Computed values

tetragonal La5GeTe4 (space group No. 87)
functional: r2SCAN+rVV10
formation energy from the elements: -1.74 eV atom⁻¹

monoclinic Ga2Ge2O7 (space group No. 15)
functional: DFT-HSE06
formation energy from the elements: -1.80 eV atom⁻¹

InSbO4 (space group P21/c), no spin
functional: DFT-r2SCAN
formation energy from the elements: -1.72 eV atom⁻¹

orthorhombic Lu3Pd2Ga9 (space group No. 71)
functional: r2SCAN+rVV10
formation energy from the elements: -0.66 eV atom⁻¹

orthorhombic Ga2AlN3 (space group No. 36)
functional: DFT-HSE06
formation energy from the elements: -0.88 eV atom⁻¹

orthorhombic La3Co2Al3 (space group No. 63)
functional: DFT-r2SCAN
formation energy from the elements: -0.28 eV atom⁻¹

hexagonal Ta4Al3 (space group No. 191)
functional: DFT-r2SCAN
formation energy from the elements: -0.26 eV atom⁻¹

BaInP (space group Pnma)
functional: DFT-r2SCAN
formation energy from the elements: -0.83 eV atom⁻¹